Simulation summary

Compound	System	Theory	Remark	Result
thermal ALD of Ru on Ru(10-11) from Ru(acac)3, then Si2H6	doses: 10 Pa for 2 s then 100 Pa for 10 s, with 5 s purges, acac: acetylacetonate	a mean-field microkinetic model on r2SCAN+rVV10//rev-vdW-DF2 (worse than guessing on published processes)	this model missed its lab check; the precursor already loosens a ligand as it lands; the model has no sink for the precursor's carbon, so any that stays limits growth; no growth of Ru, with solid Ru2Si3 favoured; that may be false, as this functional puts deposition too far uphill	net Ru gain per ALD cycle at a substrate temperature of 300 °C 0.00 atoms/nm²; net Ru gain per ALD cycle at a substrate temperature of 400 °C 0.00 atoms/nm²
thermal RuAl ALD with the RuCl4–Al(N(CH3)2)3–H2 pulse sequence on the Al-terminated RuAl(100) starting surface	doses: 10 Pa for 2 s then 100 Pa for 10 s then 100 Pa for 10 s, with 5 s purges	a mean-field microkinetic model on optB88-vdW//rev-vdW-DF2 (worse than guessing on published processes)	this model missed its lab check; growth from the precursor alone may be false; the cycles deposit an excess of the co-reactant's metal, off the film's composition; the amount may depend on the film's assumed reach; the co-reactant alone keeps depositing its own metal	net Ru gain per ALD cycle at a substrate temperature of 300 °C 10 atoms/nm²